{"compound": "electron-impact fragmentation of BiF₃ gas into the cation BiF₂⁺ and the atomic anion F⁻", "method": "PBE0-D3(BJ)//ωB97X-D3(BJ)", "remark": "not checked against measurements", "thermochemical threshold energy at 0 K [eV]": 9.82}
{"compound": "the gas-phase dissociative electron attachment e⁻ + PH(OH) → P(OH) + H⁻", "method": "CCSD(T)//ωB97X-D3(BJ)", "remark": "not checked against measurements", "thermochemical threshold energy at 0 K [eV]": 2.37}
{"compound": "gas-phase dissociative electron attachment e⁻ + SiHMe → SiH + CH3⁻", "method": "B2GP-PLYP-D3(BJ)//ωB97X-D3(BJ)", "remark": "not checked against measurements", "thermochemical threshold energy at 0 K [eV]": 3.08}
{"compound": "gas-phase dissociative electron attachment e⁻ + Te(vinyl)Cl → TeCl⁻ + C2H3", "method": "r²SCAN-D4//ωB97X-D3(BJ)", "remark": "not checked against measurements", "thermochemical threshold energy at 0 K [eV]": 0.21}
{"compound": "gas-phase dissociative electron attachment e⁻ + GeMe4 → GeMe3⁻ + CH3", "method": "r²SCAN-D4//ωB97X-D3(BJ)", "remark": "not checked against measurements", "thermochemical threshold energy at 0 K [eV]": 2.04}
{"compound": "gas-phase dissociative electron attachment e⁻ + GaMe2Ph → GaMe2 + Ph⁻", "method": "ωB97M-V//ωB97X-D3(BJ)", "remark": "not checked against measurements", "thermochemical threshold energy at 0 K [eV]": 2.62}
{"compound": "dissociative electron attachment to gas-phase SiH₂Br yielding H⁻ and SiHBr", "method": "ωB97M-V//ωB97X-D3(BJ)", "remark": "not checked against measurements", "thermochemical threshold energy at 0 K [eV]": 1.61}
{"compound": "gas-phase dissociative electron attachment e⁻ + HfF4(NHMe2) → HfF3(NHMe2)⁻ + F", "method": "ωB97M-V//ωB97X-D3(BJ)", "remark": "not checked against measurements", "thermochemical threshold energy at 0 K [eV]": 6.54}